First-principles data

an isolated pair of neutral Mg and Cd atoms, lowest electronic state found, spin-unrestricted by scalar-relativistic MP2 (remark: unlike r2SCAN's) -> Nα − Nβ at R = 1.6 Å 0.00
Kr + Rb system (two neutral atoms in free space), lowest-energy spin-unrestricted solution found by scalar-relativistic r2SCAN -> Nα − Nβ at R = 2.2 Å 1, Nα − Nβ at R = 2.4 Å 1, Nα − Nβ at R = 2.6 Å 1, Nα − Nβ at R = 2.8 Å 1, Nα − Nβ at R = 3 Å 1, Nα − Nβ at R = 3.25 Å 1
an isolated pair of neutral C and Ge atoms, lowest electronic state found, spin-unrestricted by scalar-relativistic Hartree-Fock (remark: unlike r2SCAN's) -> Nα − Nβ at R = 1.4 Å 2
He + Pb system (two neutral atoms in free space), lowest-energy spin-unrestricted solution found by scalar-relativistic r2SCAN -> Nα − Nβ at R = 1.4 Å 2, Nα − Nβ at R = 1.5 Å 2, Nα − Nβ at R = 1.6 Å 2, Nα − Nβ at R = 1.8 Å 2, Nα − Nβ at R = 2 Å 2, Nα − Nβ at R = 2.2 Å 2
Sn + Ba system (two neutral atoms in free space), lowest-energy spin-unrestricted solution found by scalar-relativistic Hartree-Fock (remark: unlike r2SCAN's) -> Nα − Nβ at R = 0.35 Å 2, Nα − Nβ at R = 0.6 Å 4, Nα − Nβ at R = 2.4 Å 2, Nα − Nβ at R = 2.6 Å 4
Cl + Ti system (two neutral atoms in free space), lowest-energy spin-unrestricted solution found by scalar-relativistic MP2 (remark: unlike r2SCAN's) -> Nα − Nβ at R = 1 Å 1, Nα − Nβ at R = 1.1 Å 3, Nα − Nβ at R = 1.8 Å 1
As + Cs system (two neutral atoms in free space), lowest-energy spin-unrestricted solution found by scalar-relativistic r2SCAN -> Nα − Nβ at R = 0.3 Å 2, Nα − Nβ at R = 0.35 Å 0.00, Nα − Nβ at R = 0.4 Å 2, Nα − Nβ at R = 0.5 Å 2, Nα − Nβ at R = 0.6 Å 4, Nα − Nβ at R = 0.7 Å 4
H + Y system (two neutral atoms in free space), lowest-energy spin-unrestricted solution found by scalar-relativistic PBE0 (remark: unlike r2SCAN's) -> Nα − Nβ at R = 0.125 Å 2, Nα − Nβ at R = 0.15 Å 2, Nα − Nβ at R = 0.2 Å 2, Nα − Nβ at R = 0.25 Å 2, Nα − Nβ at R = 0.3 Å 2, Nα − Nβ at R = 0.5 Å 0.00